Compound & Symmetry & Functional & Result & measured \\
\hline
Ag8Au2Ga & C2/m & DFT-r2SCAN & 4p orbital population per Ga atom (occupied states) 2.6; mean energy of the filled gallium 4p states measured from the Fermi level -3.32 eV & - \\
YAuIn intermetallic & P$\bar{6}$2m & DFT-r2SCAN & avg. Im ε$_{inter}$ for λ from 800 to 2500 nm 27 & - \\
V$_{10}$Ge$_6$N & P$\bar{3}$1m & DFT-r2SCAN & Fermi-level DOS projected onto V 3d orbitals (per eV per V atom) 1.07; Fermi-level DOS projected onto Ge 4s orbitals (per eV per Ge atom) 0.008; Fermi-level DOS projected onto Ge 4p orbitals (per eV per Ge atom) 0.082; Fermi-level DOS projected onto N 2p orbitals (per eV per N atom) 0.026 & - \\
LaNi$_2$Cu$_3$ intermetallic & P6/mmm & DFT-r2SCAN & electric field gradient V$_{zz}$ at La 7.57 ×10²¹ V/m²; (V$_{xx}$ − V$_{yy}$)/V$_{zz}$ at the La site 0.00; La quadrupolar coupling magnitude 37.7 MHz; position of the highest-frequency peak in the lanthanum NQR spectrum 8.08 MHz; electric field gradient V$_{zz}$ at Ni -2.45 ×10²¹ V/m²; (V$_{xx}$ − V$_{yy}$)/V$_{zz}$ at the Ni site 0.00 & - \\
Sr$_2$AgGa$_2$ intermetallic & C2/m & DFT-r2SCAN & interband contribution to ε$_2$ at 3 eV 5.7; interband contribution to ε$_2$ at 5 eV 4.8 & - \\
C$_{24}$H$_{38}$N$_4$NiO$_4$P$_2$S$_4$ & P$\bar{1}$ & r2SCAN+rVV10 shifted to the HSE06 gap & computed offset of the absorption onset above the band gap 0.06 eV; energy at which direct absorption first reaches 10 per micrometre 3.45 eV; direct contribution to the absorption coefficient at 589 nm 0.00 per μm; ideal solar cell efficiency for a 0.5 μm thick absorber with direct absorption only 6.3 % & - \\
manganese & Cmcm & DFT-r2SCAN & shear elastic modulus 47.9 GPa; elastic modulus (E) 117 GPa; ν 0.23; density 6.21 g/cm3; K 70.4 GPa; Ranganathan–Ostoja-Starzewski anisotropy index 0.62 & Mn (I-43m): shear modulus = 80 GPa, Young's modulus = 191 GPa (293 K, annealed), Poisson's ratio = 0.24 (polycrystal, derived from measured elastic moduli), bulk modulus = 124 GPa (compressibility); Mn (α, I-43m): density = 7.43 g/cm³ (298 K) \\
RbTl2PaSe4 & P2/m & r2SCAN+rVV10 shifted to the HSE06 gap & long-wavelength limit of the optical refractive index n$_∞$ 2.63; high-frequency dielectric constant ε$_∞$ 6.93; index of refraction at 589 nm 3.08; long-wavelength birefringence 0.329; birefringence Δn at 589 nm 0.713; energy at which direct absorption first reaches 1 per micrometre 2.09 eV & - \\